Calculated properties

With hybrid DFT (HSE06), we obtain for HfSSe3Sn (P1, triclinic) (remark: doubtful: it includes the strain energy of another functional's geometry) an energy of mixing ΔE_mix (reference states: HfSnS4 and HfSnSe4, both in space group Pc) of 7.451 meV atom⁻¹.
Calculations on Hf2S7SeSn2 (P1, triclinic) with DFT (PBE) yield an energy of mixing ΔE_mix (reference states: HfSnS4 and HfSnSe4, both in space group Pc) of 8.847 meV atom⁻¹.